Cd2HgSe2Te in P3m1
functional: WC
calculated band gap: 0.00 eV

Cs2SnCl5Br in I4mm
functional: DFT (PBEsol)
mean electron mass: 0.50 electron masses

Ca2PbBr6 in C2/m, -1.2% (001) biaxial strain
functional: rVV10
energy relative to the unstrained cell: 0.985 meV/atom
mean in-plane stress, positive in tension: -0.392 GPa

V10NiPt in P-1
functional: DFT-LDA
remark: doubtful: it includes the strain energy of another functional's geometry
energy of mixing from V5Pt and V5Ni in the C2/m structure: -1.077 meV/atom

Li2Na2HfTe4 in C222
functional: DFT (PBEsol)
calculated band gap: 2.55 eV

Pt3Te5Se in R3
functional: rVV10
volume: 25.8 Å³ per atom

ordered Ti2Mo0.5W0.5C2 in Pm, +1.5% (001) biaxial strain
functional: mBEEF
density of states within about 0.2 eV of the Fermi level: 0.316 states/eV per atom

Mg3TiAg4 in P4/mmm
functional: WC
density of states within about 0.2 eV of the Fermi level: 0.629 states/eV per atom